When a Zn atom (bonded to 4 O; to 5 O without the defect; 2.16 Å from the defect) at an O vacancy (charge 0; the missing O was bonded to 1 In and 3 Zn; nearest metals In at 1.4 Å, Zn at 1.9 Å, Zn at 2.0 Å, Zn at 2.2 Å and Zn at 3.2 Å) in In-Ga-Zn oxide (amorphous, 2:1:3 metal atomic ratio) is calculated with r2SCAN (remark: not checked against measurements; a learned potential made the glass; with the core hole its sign may differ), the initial-state Zn 1s core-level binding energy shift relative to the Zn average in the defect-free film is 0.54 eV and the initial-state contribution to the Zn 1s binding energy shift, referenced to the same atom with no defect present is 0.59 eV.
When a Zn atom (bonded to 5 O; 3.00 Å from the defect) at an O vacancy (charge +2; the missing O was bonded to 2 In and 1 Zn; nearest metals Zn at 2.3 Å, In at 2.3 Å, In at 2.5 Å, Zn at 3.0 Å and Zn at 3.1 Å) in a-InZnO (In:Zn = 5:1) is calculated with r2SCAN (remark: not checked against measurements; a learned potential made the glass; without the cell's charged background, about 0.2 eV higher per unit of positive charge; with the core hole its sign may differ), the initial-state Zn 1s core-level binding energy shift relative to the Zn average in the defect-free film is -0.13 eV and the initial-state contribution to the Zn 1s binding energy shift, referenced to the same atom with no defect present is 0.06 eV.
We ran r2SCAN on a Zn atom (bonded to 4 O; 3.91 Å from the defect) at an O vacancy holding one H (charge -1; as H on metal; the missing O was bonded to 2 Ga and 1 Zn; nearest metals Ga at 1.5 Å, Ga at 1.5 Å, Zn at 2.1 Å, Zn at 3.5 Å and Zn at 3.6 Å) in In-Ga-Zn oxide (amorphous, 1:4:1 metal atomic ratio) (remark: not checked against measurements; a learned potential made the glass; metals trap two of the electrons, and in HSE06 such forms are almost never as stable as charge +1; without the cell's charged background, about 0.2 eV higher per unit of positive charge; with the core hole its sign may differ) and found that its initial-state Zn 1s core-level binding energy shift relative to the Zn average in the defect-free film is -0.38 eV and its initial-state contribution to the Zn 1s binding energy shift, referenced to the same atom with no defect present is -0.10 eV.
We ran r2SCAN on a Zn atom (with a share of the trapped electrons; neighbours O at 1.92 and 2.05 Å; nearest metal Zn at 2.41 Å; 1.84 Å from the defect) at an O vacancy holding one H (charge -1; as H on metal; the missing O was bonded to 4 Zn; nearest metals Zn at 1.6 Å, Zn at 1.8 Å, Zn at 1.8 Å, Zn at 2.5 Å and Zn at 3.4 Å) in amorphous Ga-Zn oxide (Ga:Zn = 1:5) (remark: not checked against measurements; a learned potential made the glass; metals trap two of the electrons, and in HSE06 such forms are almost never as stable as charge +1; without the cell's charged background, about 0.2 eV higher per unit of positive charge; with the core hole its sign may differ) and found that its initial-state Zn 1s core-level binding energy shift relative to the Zn average in the defect-free film is 0.85 eV and its initial-state contribution to the Zn 1s binding energy shift, referenced to the same atom with no defect present is 0.81 eV.
When a Zn atom (neighbours O at 1.96, 2.00, 2.02 and 2.02 Å; nearest metal Zn at 3.07 Å) in amorphous In-Zn oxide (In:Zn = 1:5) (defect-free, quenched sample 6) is calculated with r2SCAN (remark: not checked against measurements; a learned potential made the glass), the initial-state Zn 1s core-level binding energy shift relative to the Zn average in the defect-free film is -0.19 eV.
When a Zn atom (bonded to 4 O; 3.36 Å from the defect) at an O vacancy with one H 2.0 Å away (charge -1; as H on metal; the missing O was bonded to 1 In, 1 Ga and 1 Zn; the metals nearest to the vacant site are Zn at 1.6 Å, Ga at 1.7 Å, In at 2.3 Å, Zn at 3.4 Å and In at 3.4 Å) in amorphous In-Ga-Zn oxide (In:Ga:Zn = 5:1:6) is calculated with r2SCAN (remark: not checked against measurements; a learned potential made the glass; it may ionize in a larger cell; metals trap two of the electrons, and in HSE06 such forms are almost never as stable as charge +1; without the cell's charged background, about 0.2 eV higher per unit of positive charge; with the core hole its sign may differ), the initial-state Zn 1s core-level binding energy shift relative to the Zn average in the defect-free film is 0.38 eV and the initial-state contribution to the Zn 1s binding energy shift, referenced to the same atom with no defect present is -0.06 eV.
When a Zn atom (neighbours O at 2.08, 2.08, 2.09, 2.09, 2.13 and 2.47 Å; nearest metal In at 2.99 Å) in In-Ga-Zn oxide (amorphous, 3:2:1 metal atomic ratio) (quenched structure 5, no defects) is calculated with r2SCAN (remark: not checked against measurements; a learned potential made the glass), the initial-state Zn 1s core-level binding energy shift relative to the Zn average in the defect-free film is -0.06 eV.
When a Zn atom (bonded to 5 O; 3.92 Å from the defect) at an O vacancy with one H 2.7 Å away (charge -1; as H on metal; the missing O was bonded to 1 In and 3 Zn; the metals nearest to the vacant site are In at 1.4 Å, Zn at 2.2 Å, Zn at 2.4 Å, Zn at 3.0 Å and In at 3.2 Å) in amorphous InGaZnO$_{4}$ (a-InGaZnO$_{4}$) is calculated with r2SCAN (remark: not checked against measurements; a learned potential made the glass; metals trap two of the electrons, and in HSE06 such forms are almost never as stable as charge +1; includes a lasting rearrangement of the glass; without the cell's charged background, about 0.2 eV higher per unit of positive charge; with the core hole its sign may differ), the initial-state Zn 1s core-level binding energy shift relative to the Zn average in the defect-free film is -0.04 eV and the initial-state contribution to the Zn 1s binding energy shift, referenced to the same atom with no defect present is 0.12 eV.
We ran r2SCAN on a Zn atom (bonded to 4 O; 2.85 Å from the defect) at an O vacancy holding one H (charge +1; as H on metal; the missing O was bonded to 2 In and 2 Zn; nearest metals Zn at 1.9 Å, In at 2.0 Å, Zn at 2.3 Å, In at 2.4 Å and Zn at 3.3 Å) in a-InZnO (In:Zn = 1:2) (remark: not checked against measurements; a learned potential made the glass; without the cell's charged background, about 0.2 eV higher per unit of positive charge; with the core hole its sign may differ) and found that its initial-state Zn 1s core-level binding energy shift relative to the Zn average in the defect-free film is 0.15 eV and its initial-state contribution to the Zn 1s binding energy shift, referenced to the same atom with no defect present is 0.07 eV.
When a Zn atom (neighbours O at 1.96, 2.00 and 2.03 Å; H at 1.64 Å; nearest metal Zn at 2.92 Å; 1.64 Å from the defect) at two interstitial H from a split H2 (charge 0; as one H on metal and a hydroxyl; the metals nearest to either H are Zn at 1.6 Å, Zn at 1.7 Å, In at 2.6 Å, Zn at 2.6 Å and In at 2.6 Å) in a-InZnO (In:Zn = 2:1) is calculated with r2SCAN (remark: not checked against measurements; a learned potential made the glass; with the core hole its sign may differ), the initial-state Zn 1s core-level binding energy shift relative to the Zn average in the defect-free film is 0.61 eV and the initial-state contribution to the Zn 1s binding energy shift, referenced to the same atom with no defect present is 0.08 eV.
We ran r2SCAN on a Zn atom (bonded to 4 O; 2.80 Å from the defect) at interstitial H (charge +1; as a hydroxyl; nearest metals Zn at 2.5 Å, Zn at 2.5 Å, Zn at 2.5 Å, Zn at 2.8 Å and Zn at 2.8 Å) in a-GaZnO (Ga:Zn = 1:2) (remark: not checked against measurements; a learned potential made the glass; without the cell's charged background, about 0.2 eV higher per unit of positive charge; with the core hole its sign may differ) and found that its initial-state Zn 1s core-level binding energy shift relative to the Zn average in the defect-free film is 0.22 eV and its initial-state contribution to the Zn 1s binding energy shift, referenced to the same atom with no defect present is 0.15 eV.
We ran r2SCAN on a Zn atom (bonded to 5 O; 3.65 Å from the defect) at an O vacancy (charge +2; the missing O was bonded to 4 In; nearest metals In at 2.3 Å, In at 2.4 Å, In at 2.5 Å, In at 2.6 Å and Ga at 3.5 Å) in In-Ga-Zn oxide (amorphous, 3:1:2 metal atomic ratio) (remark: not checked against measurements; a learned potential made the glass; without the cell's charged background, about 0.2 eV higher per unit of positive charge; with the core hole its sign may differ) and found that its initial-state Zn 1s core-level binding energy shift relative to the Zn average in the defect-free film is -0.17 eV and its initial-state contribution to the Zn 1s binding energy shift, referenced to the same atom with no defect present is -0.01 eV.
We ran r2SCAN on a Zn atom (bonded to 4 O; 3.82 Å from the defect) at interstitial H (charge +1; as a hydroxyl; nearest metals Zn at 2.4 Å, In at 2.5 Å, Zn at 2.5 Å, In at 2.6 Å and Zn at 3.0 Å) in a-InZnO (In:Zn = 1:3) (remark: not checked against measurements; a learned potential made the glass; without the cell's charged background, about 0.2 eV higher per unit of positive charge; with the core hole its sign may differ) and found that its initial-state Zn 1s core-level binding energy shift relative to the Zn average in the defect-free film is 0.10 eV and its initial-state contribution to the Zn 1s binding energy shift, referenced to the same atom with no defect present is 0.06 eV.
We ran r2SCAN on a Zn atom (bonded to 4 O; 2.71 Å from the defect) at an O vacancy (charge +2; the missing O was bonded to 1 Ga and 2 Zn; nearest metals Zn at 1.8 Å, Ga at 2.4 Å, Zn at 2.5 Å, Zn at 2.7 Å and Ga at 2.8 Å) in In-Ga-Zn oxide (amorphous, 1:3:6 metal atomic ratio) (remark: not checked against measurements; a learned potential made the glass; includes a lasting rearrangement of the glass; without the cell's charged background, about 0.2 eV higher per unit of positive charge; with the core hole its sign may differ) and found that its initial-state Zn 1s core-level binding energy shift relative to the Zn average in the defect-free film is 0.88 eV and its initial-state contribution to the Zn 1s binding energy shift, referenced to the same atom with no defect present is 0.29 eV.
When a Zn atom (bonded to 4 O; 3.27 Å from the defect) at interstitial H (charge -1; as a hydroxyl; nearest metals Ga at 2.3 Å, Ga at 2.3 Å, Zn at 2.8 Å, Zn at 3.0 Å and In at 3.0 Å) in amorphous In-Ga-Zn oxide (In:Ga:Zn = 1:2:1) is calculated with r2SCAN (remark: not checked against measurements; a learned potential made the glass; metals trap two of the electrons, and in HSE06 such forms are almost never as stable as charge +1; includes a lasting rearrangement of the glass; without the cell's charged background, about 0.2 eV higher per unit of positive charge; with the core hole its sign may differ), the initial-state Zn 1s core-level binding energy shift relative to the Zn average in the defect-free film is -0.66 eV and the initial-state contribution to the Zn 1s binding energy shift, referenced to the same atom with no defect present is 0.02 eV.
We ran r2SCAN on a Zn atom (bonded to 4 O; 3.75 Å from the defect) at interstitial H (charge -1; as H on metal; nearest metals Zn at 1.6 Å, In at 1.9 Å, Zn at 2.2 Å, In at 3.2 Å and In at 3.2 Å) in a-InZnO (In:Zn = 1:1) (remark: not checked against measurements; a learned potential made the glass; usually not the lowest form at this charge; without the cell's charged background, about 0.2 eV higher per unit of positive charge; with the core hole its sign may differ) and found that its initial-state Zn 1s core-level binding energy shift relative to the Zn average in the defect-free film is 0.42 eV and its initial-state contribution to the Zn 1s binding energy shift, referenced to the same atom with no defect present is -0.02 eV.
We ran r2SCAN on a Zn atom (bonded to 4 O; 2.47 Å from the defect) at interstitial H (charge +1; as a hydroxyl; nearest metals Ga at 2.3 Å, Zn at 2.5 Å, Zn at 2.5 Å, Ga at 2.9 Å and Ga at 3.1 Å) in a-GaZnO (Ga:Zn = 2:1) (remark: not checked against measurements; a learned potential made the glass; without the cell's charged background, about 0.2 eV higher per unit of positive charge; with the core hole its sign may differ) and found that its initial-state Zn 1s core-level binding energy shift relative to the Zn average in the defect-free film is 0.42 eV and its initial-state contribution to the Zn 1s binding energy shift, referenced to the same atom with no defect present is 0.45 eV.
When a Zn atom (bonded to 4 O and 1 H; to 4 O without the defect; 1.79 Å from the defect) at interstitial H (charge -1; as H on metal; nearest metals Zn at 1.6 Å, Zn at 1.8 Å, Ga at 3.1 Å, Ga at 3.1 Å and Zn at 3.3 Å) in amorphous Ga-Zn oxide (Ga:Zn = 1:1) is calculated with r2SCAN (remark: not checked against measurements; a learned potential made the glass; usually not the lowest form at this charge; without the cell's charged background, about 0.2 eV higher per unit of positive charge; with the core hole its sign may differ), the initial-state Zn 1s core-level binding energy shift relative to the Zn average in the defect-free film is -0.14 eV and the initial-state contribution to the Zn 1s binding energy shift, referenced to the same atom with no defect present is 0.09 eV.
When a Zn atom (bonded to 4 O; 3.54 Å from the defect) at an O vacancy (charge 0; the missing O was bonded to 1 In and 2 Zn; nearest metals Zn at 1.9 Å, Zn at 2.0 Å, Ga at 2.7 Å, In at 2.7 Å and Zn at 3.5 Å) in amorphous In-Ga-Zn oxide (In:Ga:Zn = 1:1:2) is calculated with r2SCAN (remark: not checked against measurements; a learned potential made the glass; with the core hole its sign may differ), the initial-state Zn 1s core-level binding energy shift relative to the Zn average in the defect-free film is -0.18 eV and the initial-state contribution to the Zn 1s binding energy shift, referenced to the same atom with no defect present is -0.47 eV.
When a Zn atom (bonded to 5 O; 2.58 Å from the defect) at interstitial H (charge -1; as a hydroxyl; nearest metals Ga at 2.5 Å, Ga at 2.5 Å, Ga at 2.5 Å, Zn at 2.6 Å and Ga at 3.2 Å) in a-GaZnO (Ga:Zn = 5:1) is calculated with r2SCAN (remark: not checked against measurements; a learned potential made the glass; metals trap two of the electrons; without the cell's charged background, about 0.2 eV higher per unit of positive charge; with the core hole its sign may differ), the initial-state Zn 1s core-level binding energy shift relative to the Zn average in the defect-free film is 0.02 eV and the initial-state contribution to the Zn 1s binding energy shift, referenced to the same atom with no defect present is -0.04 eV.
We ran r2SCAN on a Zn atom (bonded to 4 O; 2.16 Å from the defect) at an O vacancy (charge +2; the missing O was bonded to 1 In and 3 Zn; nearest metals Zn at 2.2 Å, In at 2.2 Å, Zn at 2.3 Å, Zn at 2.3 Å and In at 2.8 Å) in In-Ga-Zn oxide (amorphous, 5:1:3 metal atomic ratio) (remark: not checked against measurements; a learned potential made the glass; without the cell's charged background, about 0.2 eV higher per unit of positive charge; with the core hole its sign may differ) and found that its initial-state Zn 1s core-level binding energy shift relative to the Zn average in the defect-free film is 0.63 eV and its initial-state contribution to the Zn 1s binding energy shift, referenced to the same atom with no defect present is 0.22 eV.
We ran r2SCAN on a Zn atom (bonded to 5 O and 1 H; to 5 O without the defect; 2.12 Å from the defect) at an O vacancy with one H 2.1 Å away (charge -1; as H on metal; the missing O was bonded to 2 Ga and 1 Zn; the metals nearest to the vacant site are Ga at 1.6 Å, Zn at 1.9 Å, Ga at 1.9 Å, Ga at 2.7 Å and Zn at 3.4 Å) in amorphous In-Ga-Zn oxide (In:Ga:Zn = 2:1:1) (remark: not checked against measurements; a learned potential made the glass; it may ionize in a larger cell; metals trap two of the electrons, and in HSE06 such forms are almost never as stable as charge +1; without the cell's charged background, about 0.2 eV higher per unit of positive charge; with the core hole its sign may differ) and found that its initial-state Zn 1s core-level binding energy shift relative to the Zn average in the defect-free film is -0.01 eV and its initial-state contribution to the Zn 1s binding energy shift, referenced to the same atom with no defect present is -0.16 eV.